We ran r2SCAN+rVV10 on Lu2CuSe3Br (space group P3m1, trigonal) and found that its net magnetic moment μ is 0.0 μB per atom. When Mn3FeGeAs (space group Pmm2) is calculated with DFT (r2SCAN), the crystallographic density D_x is 6.88 g cm⁻³, the atomisation energy per atom is 3.78 eV per atom and the N(E_F) is 0.44 per eV per atom.